According to r2SCAN meta-GGA, ReSnS2Te2 in Imm2, orthorhombic (+0.5% (100) biaxial strain) has a DOS near E_F (about ±0.4 eV) of 0.355 states/eV per atom, a strain energy per atom of 0.105 meV atom⁻¹ and a direction-averaged in-plane stress σ_ip (positive for tension) of 0.259 GPa.

According to DFT (PBEsol), YBr3 in Pm-3m, cubic has a calculated band gap of 3.02 eV.

At the HSE06@PBE level, Zn4TeSe3 in P-43m, cubic shows a calculated smallest direct gap of 2.051 eV.

At the SevenNet-0 (machine-learned potential) level, ZrCrN2 in P-6m2, hexagonal shows a ΔH_f of -0.70 eV per atom.

At the DFT (PBEsol) level, MnFe in P4/mmm, tetragonal (-1.5% (100) biaxial strain) (remark: doubtful) shows a c of 3.378 Å, a density of 9.318 g/cm^3, a mean nearest-neighbour distance of 2.388 Å, a shortest Mn–X distance (X in the first shell) of 2.388 Å, a maximum first-shell Mn–neighbour separation r_max of 2.447 Å and an ε_zz (z normal to the (100) plane) of 0.929 %.

At the DFT (PBE) level, InAlB2As4 in R3m, rhombohedral shows a ΔH_f of 0.11 eV per atom.

According to DFT (PBEsol), Ti3NbCo8 in R3m, rhombohedral has a ΔH_f of -0.31 eV per atom.

According to SevenNet-l3i5 (machine-learned potential), HfZr2VN4 in Pmm2, orthorhombic (remark: without LO-TO splitting) has a top zone-centre optical mode of 529 cm⁻¹.

According to AM05, ZrN in P6_3/mmc, hexagonal (uniaxially strained by -0.5% along [0001]) (remark: doubtful) has an avg. Fermi velocity v_F of 4.761 10⁵ m/s.

According to DFT (PBEsol), Pt8GeSi7 in Pm, monoclinic (-1.5% (100) biaxial strain) has a DOS near E_F (about ±0.4 eV) of 0.261 states/eV per atom, a strain energy per atom of 6.481 meV atom⁻¹ and a direction-averaged in-plane stress σ_ip (positive for tension) of -4.489 GPa.

At the HSEsol level, Bi2RuAlO6 in P4/mmm, tetragonal (at 8 gigapascals) shows a magnetic moment per atom of 0.12 μB per atom.

At the DFT (PBE) level, MgEu in Pm-3m shows a calculated band gap of 0.00 eV.

At the SevenNet-0 (machine-learned potential) level, Ti4CrFe2Ir in R3m (remark: without LO-TO splitting) shows a top zone-centre optical mode of 268 cm⁻¹.

As measured, Ag3Sb (dyscrasite) has a density of 9.74 g/cm³. According to DFT (PBEsol), Ag3Sb in Pm-3m has a lattice constant a of 4.204 Å, a density of 9.950 g/cm^3, a mean nearest-neighbour distance of 2.973 Å, a shortest Sb–X distance (X in the first shell) of 2.973 Å and a maximum first-shell Sb–neighbour separation r_max of 2.973 Å.

According to DFT (PBE), FeCo2Si in Fm-3m, cubic (+1% (001) biaxial strain) (remark: doubtful) has a DOS near E_F (about ±0.2 eV) of 0.757 states/eV per atom and a degree of spin polarisation around E_F of -52.47 %.

At the DFT (PBEsol) level, EuCdTi2O6 in Fm-3m (at 12 GPa) shows a D(E_F) of 0.447 states/eV per atom, a degree of spin polarisation around E_F of 85.94 % and a largest local spin magnetic moment μ_spin of 6.417 μ_B.